Calculated properties

ordered In0.75Ga0.25P0.5As0.5 (P-4m2), Pb_In defect (site 3 of 3), site fraction 1/12 | GGA-PBEsol (remark: doubtful) | total magnetic moment per cell 0.203 μ_B | highest spin moment of any atom 0.024 μ_B
Na2CaGeBr6 (R3), Se_Br defect (site 1 of 2), site fraction 1/18 | GGA-PBEsol | total magnetic moment per cell 1 μ_B | highest spin moment of any atom 0.209 μ_B
RbCO2 (Pbam), F_O defect (site 1 of 2), site fraction 1/16 | LMBJ | total magnetic moment per cell 1 μ_B | highest spin moment of any atom 0.345 μ_B
Cu2HgSnS2Se2 (Fmm2), Cl_Se defect, x_Cl = 12.5% | PBEsol+D3(BJ) (remark: doubtful: the moment doesn't fit the electron count, so bands are partly filled on this k-mesh) | total magnetic moment per cell 0.898 μ_B | highest spin moment of any atom 0.196 μ_B
In5Ga2As3Sb4 (Cm), neutral Sb-on-In antisite (site 5 of 5), 42-atom cell | r2SCAN+D3(BJ)-ATM (remark: doubtful) | total magnetic moment per cell 0.449 μ_B | highest spin moment of any atom 0.111 μ_B
iron trigallide (P42/mnm), Mn_Fe defect, site fraction 1/8 | optB88-vdW | total magnetic moment per cell 0.999 μ_B | highest spin moment of any atom 0.784 μ_B
antiferrodistortive strontium titanium oxide, As_O defect (6-fold site), site fraction 1/24 | r2SCAN meta-GGA | total magnetic moment per cell 1 μ_B | highest spin moment of any atom 0.392 μ_B
CsBaIrH6 (F-43m), Pd substituting for Ir, 1 in 8 | r2SCAN+rVV10 | total magnetic moment per cell 1 μ_B | highest spin moment of any atom 0.194 μ_B
Mn2CoAl (F-43m), Pd_Al defect, site fraction 1/8 | r2SCAN+rVV10 (remark: doubtful: the moment doesn't fit the electron count, so bands are partly filled on this k-mesh) | total magnetic moment per cell 61.59 μ_B | highest spin moment of any atom 3.538 μ_B
RbScGeBr6 (P312), Cd_Sc defect, site fraction 1/6 | r2SCAN meta-GGA | total magnetic moment per cell 1 μ_B | highest spin moment of any atom 0.070 μ_B
ZrCoZn (P31m), Au_Co defect (9-fold site), site fraction 1/9 | HSE06 hybrid DFT (remark: doubtful) | total magnetic moment per cell 8.043 μ_B
ordered Cd0.5Hg0.5Te (I-42d), Pb_Cd defect, site fraction 1/8 | GGA-PBEsol (remark: doubtful) | total magnetic moment per cell 0.236 μ_B | highest spin moment of any atom 0.036 μ_B
La2Ni2O5 (C2/c), Au_Ni defect (6-fold site), site fraction 1/8 | r2SCAN meta-GGA (remark: doubtful) | total magnetic moment per cell 5 μ_B
tetragonal Ru2Ge3, Mo_Ge defect (5-fold site), x_Mo = 8.33% | WC (remark: doubtful: the moment doesn't fit the electron count, so bands are partly filled on this k-mesh) | total magnetic moment per cell 1.895 μ_B | highest spin moment of any atom 0.888 μ_B
Ba2CaRuO6 (I4/m), S_O defect (site 1 of 2), x_S = 8.33% | HSE06 hybrid DFT (remark: not the ground state) | total magnetic moment per cell 4 μ_B | highest spin moment of any atom 1.399 μ_B
ordered Mg0.5Cd0.5Se0.25Te0.75 (R3m), substitutional vanadium impurity at the Cd site (next to 4 Te), site fraction 1/8 | r2SCAN meta-GGA (remark: doubtful: the run may have ended in a false, metastable or unconverged electronic or spin state) | total magnetic moment per cell 2.926 μ_B | highest spin moment of any atom 2.638 μ_B
PuI3 (Cmcm), neutral Pu vacancy, 24-atom cell | rVV10 | total magnetic moment per cell 22.21 μ_B | highest spin moment of any atom 4.838 μ_B
In6AlSb7 (Imm2), neutral In vacancy (site 2 of 3), 28-atom cell | B1WC (remark: doubtful: a missing or small moment may come from starting with too little spin, or none) | total magnetic moment per cell 0.000 μ_B | highest spin moment of any atom 0.000 μ_B
benitoite-type BaSi4O9, Cd_Si defect (6-fold site), site fraction 1/8 | PBEsol+U | total magnetic moment per cell 2 μ_B | highest spin moment of any atom 0.226 μ_B
stannite copper cadmium germanium selenide, Hf_Cd defect, site fraction 1/4 | r2SCAN+rVV10 (remark: doubtful: the moment doesn't fit the electron count, so bands are partly filled on this k-mesh) | total magnetic moment per cell 0.739 μ_B | highest spin moment of any atom 0.105 μ_B
cubic La2O3 (Ia-3), neutral La vacancy (site 1 of 2), 40-atom cell | GGA-PBEsol | total magnetic moment per cell 3.001 μ_B | highest spin moment of any atom 0.194 μ_B
LiCrS2 (C2/m), Li_i (q = 0) defect, 32-atom host supercell | r2SCAN meta-GGA (remark: doubtful) | total magnetic moment per cell 0.156 μ_B | highest spin moment of any atom 2.781 μ_B
Zr2FePtSb2 (I-42d), Mn substituting for Fe, 1 in 4 | r2SCAN meta-GGA (remark: doubtful) | total magnetic moment per cell 1 μ_B | highest spin moment of any atom 1.731 μ_B
Ti6RuCo3Cu2 (P4mm), Ag substituting for Ru, 1 in 4 | r2SCAN meta-GGA (remark: doubtful: two programs disagree under PBEsol) | total magnetic moment per cell 4.137 μ_B